Computed values

trigonal ScHfNbO6 [P-31c, no. 163] was studied in PBEsol, where its hole mass (harmonic mean over directions) equals 1.088 m_e, its shear modulus (Hill average) equals 86.71 GPa, its Young's modulus (Hill average) equals 223.3 GPa, its elastic constant C11 equals 348.2 GPa and its elastic constant C12 equals 163.8 GPa.
Within SG4, orthorhombic SnGe2SiO8 [Cmmm, no. 65] is found to have a hole mass (harmonic mean over directions) of 1.396 m_e.
Within rVV10, triclinic CaReBr5Cl [P1, no. 1] (remark: not the ground state; doubtful) is found to have a hole mass (harmonic mean over directions) of 2.083 m_e.
tetragonal ordered Sr0.8Ca0.2Te [I4/mmm, no. 139] was studied in HLE16, where its hole mass (harmonic mean over directions) equals 0.533 m_e.
Ga3AlAs2Sb2 [Pmm2] was studied in r2SCAN+rVV10, where its hole mass (harmonic mean over directions) equals 0.112 m_e.
rhombohedral NaRhS2 [R-3m, no. 166] was studied in PBEsol, where its hole mass (harmonic mean over directions) equals 1.205 m_e.
Within rVV10, tetragonal BiSbOS2 [P4/nmm, no. 129] is found to have a hole mass (harmonic mean over directions) of 0.077 m_e.
Within N12, rhombohedral MgCdZn2Se4 [R3m, no. 160] is found to have a hole mass (harmonic mean over directions) of 0.344 m_e.
orthorhombic GaAl2P2N [Imm2, no. 44] was studied in mBEEF, where its hole mass (harmonic mean over directions) equals 0.364 m_e.
Within r2SCAN, tetragonal MnRe3Ga4Si4 [I4mm, no. 107] (remark: doubtful: the gap is so narrow that the bands may be inverted) is found to have a hole mass (harmonic mean over directions) of 0.288 m_e.
Mg4Se3O5 [R3] was studied in LDA, where its hole mass (harmonic mean over directions) equals 1.600 m_e.
Within r2SCAN, monoclinic Tl2ZrCl4Br2 [C2/m, no. 12] is found to have a hole mass (harmonic mean over directions) of 1.560 m_e.
tetragonal KRbAl2O4 [I-4, no. 82] was studied in r2SCAN+D3(BJ), where its hole mass (harmonic mean over directions) equals 1.938 m_e, its highest zone-centre vibration of the computed cell equals 881.6 cm⁻¹ and its energy of mixing from RbAlO2 and KAlO2 in the I-42d structure equals 5.933 meV/atom.
Within PBEsol, rhombohedral Be3CdZn3Se7 [R3m, no. 160] is found to have a hole mass (harmonic mean over directions) of 0.498 m_e, a shear modulus (Hill average) of 31.38 GPa, a Young's modulus (Hill average) of 81.37 GPa, an elastic constant C11 of 109.0 GPa and an elastic constant C12 of 42.49 GPa.
Within LDA, cubic SrPbAlTaO6 [F-43m, no. 216] (remark: doubtful) is found to have a hole mass (harmonic mean over directions) of 1.348 m_e.
rhombohedral BaPb2I6 [R-3m, no. 166] was studied in r2SCAN, where its hole mass (harmonic mean over directions) equals 2.003 m_e.